Calculated properties

| formula | system | method | result |
|---|---|---|---|
| gaseous ZrCl4(OH2) | name: aquatetrachlorozirconium | ωB97X-D3(BJ) | max. bond angle Cl-Zr-O 172 deg |
| gaseous ZrCl3(OtBu)⁻ | doublet, anion of: (tert-butoxo)trichlorozirconium | ωB97X-D3(BJ) | max. bond angle Cl-Zr-O 136 deg |
| gaseous ZrCl3(O2CH)⁺ | doublet, cation of: trichloro(formato)zirconium | ωB97X-D3(BJ) | max. bond angle Cl-Zr-O 134 deg; O–Zr–O angle 62 deg |